HSE gives ZrSnSe₄ (No. 44) a calculated min. direct gap of 1.286 eV.
GGA-PBEsol gives a neutral missing Cu atom in ordered Mg₀.₂₅Zn₀.₇₅Cu (No. 123) (32 atoms per supercell) a DOS within ~0.4 eV of EF of 0.262 states/eV per atom.
PET-OMAD-S (machine-learned potential) gives a neutral missing As atom in Ga₂NAs (No. 160) (supercell size: 28 atoms, reference: pure elements) a formation energy of -0.19 eV.
r²SCAN predicts that the (11-20) surface of Ti2GaN (R3m) (5.9 Å film) has a specific surface energy of 2.18 J/m².
r²SCAN gives Sr₂Cu₄GaSn₃ (No. 115) a length of lattice vector a of 4.466 Å and a lattice parameter c of 10.64 Å.
GGA-PBEsol gives Ba₂Ag₃In₆ (No. 189) a bulk modulus of 48 GPa.
GGA-PBEsol predicts that a (100) thin film of LaIrGeN (slab thickness of about 10 Å, indexed in the ordered cell, Ir atoms nearest the surface replaced with Ru) has an electron work function of 3.58 eV.
r²SCAN gives a neutral Au vacancy (site 1 of 7) in Pd3Au13 (Amm2) (32-atom cell) an average outward displacement of the defect's nearest neighbors of -0.057 Å and a maximum host-atom displacement of 0.117 Å.